- CaGa2Sb2 (space group R-3m): r2SCAN+rVV10 3d-projected local density of states at the Fermi level per eV per calcium atom 0.019, 4s-projected local density of states at the Fermi level per eV per gallium atom 0.027, 4p-projected local density of states at the Fermi level per eV per gallium atom 0.006, 5s-projected local density of states at the Fermi level per eV per antimony atom 0.003, 5p-projected local density of states at the Fermi level per eV per antimony atom 0.031